DFT results

Task: estimate the DFT (r2SCAN) result for an H atom (neighbours Zn at 1.66 Å (which has 3 O), Zn at 1.68 Å (3 O); nearest O at 2.78 and 2.96 Å) at an O vacancy holding one H (charge +1; as H on metal; the missing O was bonded to 4 Zn; nearest metals Zn at 2.0 Å, Zn at 2.0 Å, Zn at 2.9 Å, Zn at 2.9 Å and Zn at 3.3 Å) in amorphous multicomponent oxide with In, Ga and Zn cations in a mole ratio of 1:3:6 (remark: such values missed their lab check, which had only other elements; a learned potential made the glass).
Answer: nuclear quadrupole coupling constant C_Q of ²H 0.048 MHz and quadrupolar asymmetry 0.89

Q: What does hybrid DFT (HSE06) give for Tc on Si's site in alpha-quartz SiO2 (P3221) (charge -1, spin 2, about C2 symmetry)?
A: The net spin magnetization summed over all O sites is 0.68 electrons, the net spin magnetization summed over all Si sites is 0.05 electrons and the net spin magnetization summed over all Tc sites is 3.27 electrons.

Task: estimate the DD-r²SCAN result for the V_Ga–Zr_Ga center in monoclinic Ga2O3 (on the 4-fold O-coordinated Ga site (mean Ga–O 1.84 Å) and the 6-fold O-coordinated Ga site (mean Ga–O 2.00 Å), magnetic moment 1 μB in the -1 charge state and 0 μB in the -2 state, metastable configuration for charges -1 and -2) (remark: one charge is never the lowest (negative U); the host also self-traps holes; from an extrapolated curve; such barriers missed their lab check, and real ones can be far lower).
Answer: E_b,p (classical, CC diagram, q = -2 before capture) 0.59 eV

Task: estimate the optB86b-vdW on r²SCAN geometries result for the Os_Ta defect in hexagonal TaSi2 (P6_222, hexagonal) (remark: not checked against measurements).
Answer: solution energy of Os relative to bulk Os and bulk Ta 1.27 eV

Q: What does rev-vdW-DF2//r²SCAN+rVV10 give for the reaction Pt(MeCp)Me3 → Pt(MeCp)Me2* + Me* (dissociative adsorption) on clean copper (111) surface (0.88 nm² surface cell) (remark: r2SCAN+rVV10 missed its lab check on barriers; a higher saddle may lie on the way; crowded by its periodic images; other bonds change too)?
A: The reverse reaction barrier is 1.14 eV.

Task: estimate the LAK on r²SCAN geometries result for an O atom (bonded to 1 Ga and 2 Zn; 3.83 Å from the defect) at an O vacancy with two H 2.7 and 4.2 Å away (charge +2; as one H on metal and a hydroxyl; the missing O was bonded to 3 Ga; the metals nearest to the vacant site are Ga at 2.0 Å, Ga at 2.1 Å, Ga at 2.4 Å, Ga at 2.8 Å and Ga at 3.4 Å) in amorphous Ga-Zn oxide (Ga:Zn = 5:1) (remark: such values missed their lab check; a learned potential made the glass).
Answer: ¹⁷O quadrupole coupling C_Q (eQV_zz/h) 4.33 MHz

Task: estimate the LAK on r²SCAN geometries result for an O atom (bonded to 3 In and 1 Ga; 3.04 Å from the defect) at interstitial H (charge +1; as a hydroxyl; nearest metals In at 2.3 Å, In at 2.5 Å, In at 2.8 Å, In at 2.8 Å and In at 2.8 Å) in amorphous oxide of In and Ga in the atomic ratio 2:1 (remark: such values missed their lab check; a learned potential made the glass).
Answer: ¹⁷O quadrupole coupling C_Q (eQV_zz/h) -2.41 MHz

Q: What does r²SCAN-D4/SMD//B3LYP-D4 give for the aqueous oxidation of the Ge-Ge bond of Ge(OGeH3)(GeH3)2-GeH3 (a cluster model of germanium under its native oxide) by H2O2 (3 extra explicit waters, c(etchant) = 1 mol/L, oxidation in one step) (remark: this method missed its lab check; the change with temperature is unreliable; another saddle is lower in this method; ωB97M-V's barriers for Ge and SiGe are far above those from measured etch rates)?
A: The log₁₀(k_TST/s⁻¹) per bond (80 °C, [etchant] = 1 M) is -4.9.

Task: estimate the ωB97M-V//ωB97X-D3(BJ) result for gaseous Nb(tBu)F4 (name: (tert-butyl)tetrafluoroniobium) (remark: the ion is at best metastable).
Answer: ΔE for cation relaxation from the neutral equilibrium structure -1.24 eV

Q: What does RPBE give for the Si monovacancy on the mixed Si–W termination of C11b WSi2(103) (surface reconstruction not considered) (remark: the same calculation in r2SCAN missed its lab check on pure metals' adatoms; this ideal face wouldn't be stable in equilibrium)?
A: The activation energy for migration along [010] is 0.74 eV and the migration barrier perpendicular to [010] is 1.45 eV.

Task: estimate the DFT (r2SCAN) result for NiSi2 (Fm-3m) (fluorite-type structure, in tension along [100], other stresses relaxed) (remark: past the first instability in r2SCAN).
Answer: ε_trans along [010] at ε_axial = +70% -11.3 %

Task: estimate the r²SCAN+rVV10 result for a free-standing (111) slab of polar orthorhombic (Pca21) Hf0.5Zr0.5O2 with 4 cation layers (P_s along c, interleaved Hf and Zr atomic layers, each surface carrying 4 H2O and the positive one donating 1 H⁺ to the negative one, counts per 45 Å² cell) (remark: not checked against measurements; some molecules are loosely bound and turn easily; sensitive to the arrangement of H; the k-mesh can miss a band edge).
Answer: electron affinity from the bulk CBM at the positive polar surface 1.72 eV

Task: estimate the HISS result for an O vacancy with added F near the interface of amorphous ZrO2 on amorphous Al2O3 (0.6 Å into the amorphous ZrO2 from interface 1) (remark: one site in one model; a lower structure may be missing; not checked against measurements).
Answer: E_bind of F (isolated-atom reference, positive = stable against loss of the atom), E_F at the amorphous ZrO2 VBM 1.85 eV and binding energy of F relative to a free F atom (positive if bound), Fermi level at midgap of amorphous ZrO2 4.78 eV

Q: What does ωB97X-D3(BJ) give for an intermediate in the gas-phase formation of IrHCl2 and SiCl(CH3)3 from IrCl3 and SiH(CH3)3 via ligand exchange (triplet, whose only reacting bonds are the old Ir-Cl and the new Ir-H)?
A: The ΔS(298 K, 1 bar) relative to separated reactants is -165.0 J/(mol K), the Ir–Si bond length (additional bond between the reactants) is 2.44 angstrom, the Mayer bond order of the additional Ir–Si bond between the two reactants is 0.72, the sum of Hirshfeld charges on the atoms of the first reactant is -0.21 e and the excess of spin-up over spin-down electrons on the first reactant's atoms is 1.96.

Task: estimate the PBEsol on r²SCAN+rVV10 geometries result for perovskite SrTiO3 with 4 Na for Sr and 4 Nb for Ti in 8 formula units (one quasi-random cell, stress-free, space group P1, pseudocubic axes a ≤ b ≤ c) (remark: not checked against measurements).
Answer: mean Born effective charge Z*_aa of Ti 7.05 e, average Born effective charge of Ti along the b axis 6.73 e, mean Born effective charge Z*_cc of Ti 6.10 e, mean Born effective charge Z*_aa of Nb 8.21 e, average Born effective charge of Nb along the b axis 7.96 e and mean Born effective charge Z*_cc of Nb 7.43 e

Task: estimate the DD-RSH-CAM result for the Ce_Zr defect in rhombohedral Pb2ZrTiO6 (R3m, rhombohedral) (remark: this charge state isn't settled).
Answer: shortest Ce–O separation, defect charge -2 2.17 angstrom and off-centre displacement of the Ce atom at charge -2 0.14 angstrom

Task: estimate the RPBE on r²SCAN geometries result for Li substituted at the Ta position in non-crystalline Ta4N (mean value over the sites sampled) (remark: not checked against measurements; a learned potential made the glass; only 1 site gave a value; sites were chosen for an easy hop of the host's atom).
Answer: ΔE_a vs Ta self-diffusion, vacancy hop (barrier difference − binding) -1.09 eV

Q: What does DFT (r2SCAN) give for an In atom (with a share of the trapped electrons; neighbours O at 2.20, 2.26, 2.28 and 2.36 Å; nearest metal In at 2.95 Å; 1.86 Å from the defect) at an O vacancy holding one H (charge -1; as H on metal; the missing O was bonded to 1 In, 1 Ga and 1 Zn; nearest metals In at 1.9 Å, Ga at 2.0 Å, Zn at 2.4 Å, In at 2.5 Å and Ga at 3.0 Å) in amorphous In-Ga-Zn oxide (In:Ga:Zn = 3:2:1) (remark: such values missed their lab check, which had only other elements; a learned potential made the glass; it may ionize in a larger cell; metals trap two of the electrons, and in HSE06 such forms are almost never as stable as charge +1; includes a lasting rearrangement of the glass; the sign means little, as η is near 1)?
A: The ¹¹⁵In quadrupolar coupling constant C_Q is -220 MHz and the quadrupolar asymmetry is 1.

Task: estimate the DFT (r2SCAN) result for an O atom (bonded to 2 In and 2 Zn; 3.43 Å from the defect) at an O vacancy holding one H (charge +1; as H on metal; the missing O was bonded to 3 In; nearest metals In at 2.1 Å, In at 2.2 Å, In at 2.6 Å, Ga at 2.7 Å and Ga at 3.2 Å) in amorphous multicomponent oxide with In, Ga and Zn cations in a mole ratio of 2:1:3 (remark: not checked against measurements; a learned potential made the glass; without the cell's charged background, about 0.2 eV higher per unit of positive charge; with the core hole its sign may differ).
Answer: initial-state O 1s core-level shift (CLS) from the mean O binding energy in the defect-free film 0.06 eV and defect-induced initial-state shift in the O 1s binding energy of the same atom 0.04 eV

Q: What does PBEsol ΔSCF on r²SCAN+rVV10 geometries give for a C atom (bonded to 3 H and C; one of 4 alike) of intact adsorbed SiH3(NiPr2) on fluorinated monoclinic HfO2(-111), with 18.3 F per nm² (coverage 0.76 per nm²) (remark: its lab check passed, but had no case like this; the surface is metastable, as it has a lower form; a bond of the surface opens)?
A: The C 1s BE (vs. E_vac of the adsorbate-free surface, one-point calibration to experiment) is 290.07 eV.

Q: What does ωB97M-V/SMD//B3LYP-D4 give for the second transition state in the aqueous cleavage of the Si-N bond of Si(NHSiH3)2(NH2)-NHSiH3 (a cluster model of silicon nitride) by F⁻ with NH4⁺ (3 further explicit waters, etchant at 1 mol/L, its parts already together, associative path; at this point: H transfer)?
A: The WBI(Si–N_leaving) is 0.68, the IAO net charge q(Si) of the central atom is 1.73 e and the IAO charge on the leaving N is -1.16 e.

Task: estimate the hybrid DFT (HSE06) result for the Si_Zr–N_O center in m-ZrO2 (charge-state-specific ground-state geometry) (remark: not checked against measurements).
Answer: lowest eigenvalue of the elastic dipole tensor in charge state -1, with the Fermi level at the VBM (positive for lattice expansion) -3.3 eV, intermediate principal value of the force dipole tensor (elastic dipole, positive for dilation of the crystal) in the -1 charge state, E_F at the valence band top 1.9 eV and P_1 in the -1 charge state for E_F = E_v (elastic dipole principal values ordered P_1 ≥ P_2 ≥ P_3, positive for dilatation of the crystal) 8.0 eV

Task: estimate the HSE06 on r²SCAN geometries result for B on Al's site at the Al core of the 30° Shockley partial in AlAs (F-43m) (Burgers vector 1/6⟨112⟩, line along ⟨110⟩, glide plane (111), core structure: glide set, with its core atoms paired along the line, one defect per 16.1 Å of line) (remark: not checked against measurements).
Answer: equilibrium charge state q at the dislocation core for E_F = E_VBM + E_g/2 0.00 e and ground-state charge of the defect in bulk material away from the dislocation, E_F at the middle of the band gap 0.00 e

Task: estimate the HSE06 ΔSCF on r²SCAN geometries result for the Sn_C–B_C center in cubic C (Fd-3m, cubic) (charge +1, atom: Sn with 6 C at 1.90 to 2.48 Å and 1 B at 2.01 Å, part of the defect) (remark: such values missed their lab check, which had only other elements; one k-point can split like atoms by about 0.3 eV).
Answer: Sn 3d core-level shift with respect to Sn_C in the 0 charge state 1.96 eV

Q: What does DFT (r2SCAN) give for Br bound to a monovacancy in cubic Pd (Fm-3m, cubic) (Br adjacent to 12 Pd) (remark: not checked against measurements; run without spin, though r2SCAN would give the crystal moments; the small cell strains the interstitial, raising its energy)?
A: The binding energy of interstitial bromine to the vacancy excluding ZPE (positive for attraction) is 3.96 eV and the interstitial Br–vacancy binding energy including zero-point energy (positive = attractive) is 4.00 eV.

Task: estimate the DFT (r2SCAN) result for an O atom (bonded to 4 Zn; 3.28 Å from the defect) at interstitial H (charge -1; as a hydroxyl; nearest metals Zn at 2.0 Å, Zn at 2.3 Å, Zn at 2.5 Å, Zn at 2.5 Å and Zn at 2.8 Å) in amorphous In-Zn oxide (In:Zn = 1:5) (remark: such values missed their lab check; a learned potential made the glass; it may ionize in a larger cell; metals trap two of the electrons, and in HSE06 such forms are almost never as stable as charge +1).
Answer: ¹⁷O quadrupole coupling C_Q (eQV_zz/h) 2.88 MHz and quadrupolar asymmetry 0.13

Task: estimate the ωB97M-V/SMD//B3LYP-D4 result for the second intermediate in the aqueous cleavage of the Si-O bond of Si(OH)3-OGe(OH)3 (a cluster model of SiGe's oxide) by HF with HCl (3 further explicit waters, etchant at 1 mol/L, its parts already together, associative path; at this point: adduct).
Answer: WBI(Si–O_leaving) 0.38, IAO net charge q(Si) of the central atom 1.94 e, IAO charge on the leaving O -0.81 e and bond order (Wiberg) of the new Si–F linkage 0.53

Q: What does r²SCAN-D4//ωB97X-D3(BJ) give for the gas-phase dissociative electron attachment e⁻ + Y(NH2)(NEtMe)2 → Y(NEtMe)2⁻ + NH2 (remark: not checked against measurements)?
A: The minimum energy thermochemically required for the reaction at 0 K is 3.41 eV.

Task: estimate the r²SCAN ΔSCF on r²SCAN+rVV10 geometries result for a surface Ge atom (bonded to 3 Ge, and to C of the adsorbate; 0.3 Å below the adsorbate-free surface's top heavy atom; Ge-Ge 2.47 to 2.57 Å, Ge-adsorbate C 1.99 Å) beside the adsorbed product of the step ZnEt* → Zn* + Et* (earlier: ZnEt2 dissociates at its bond to Et) on adsorbate-free Ge(100) with buckled Ge-Ge dimers in a p(2×2) arrangement (adsorbate coverage of 0.78 per nm²) (remark: its lab check passed, but had no case like this; a 3p hole stands in for the 3d one; the product may have lower forms).
Answer: Ge 3d5/2 BE (vs. E_vac of the adsorbate-free surface, one-point calibration to experiment) 33.61 eV, binding energy offset of the germanium 3d5/2 photoemission peak from the substrate's own peak -0.19 eV, initial-state contribution to the substrate-referenced germanium 3d5/2 binding-energy shift -0.32 eV and ΔBE_final(Ge 3d5/2) vs. substrate peak 0.13 eV

Task: estimate the DD-PBE0 on HSE06 geometries result for the Cl_C–As_Si center in 4H-SiC (P6_3mc, hexagonal) (4H polytype, charge -1, spin 1/2, on the hexagonal site of C and the hexagonal site of Si, about C1 symmetry, nucleus: C with 4 Si at 1.88 to 1.89 Å, 4.42 Å from the atom with the most spin).
Answer: A_iso(¹³C) 25.6 MHz, axial component b of the carbon-13 hyperfine tensor (A∥ = a + 2b) 1.21 MHz and Voronoi spin population of the atom 0.014 electrons

Q: What does hybrid DFT (HSE06) give for the Sc_Sn defect in rutile SnO2 (charge +1, spin 1, about C2v symmetry, nucleus: O with 2 Sn at 2.18 Å and 1 Sc at 2.27 Å, with the most spin, mean of 2 alike)?
A: The integrated p spin density inside the atomic PAW sphere is 0.711 electrons.

Q: What does DFT (PBEsol) give for Y impurity at the coincidence-matched Cu(111)/Ta(110) (bcc) heterointerface (Γ = 1/0.78 atoms/nm², 14:10 interface supercell, twisted by 10.2°, Ta lattice strained 3.1% and -2.7%) (remark: the same calculation in r2SCAN missed its lab check; an idealized interface, with no sites tried inside the Ta; the conductor would break within itself first)?
A: The Rice-Wang change in work of separation per solute atom, solute on the Ta fracture surface (negative if embrittling) is -0.50 eV.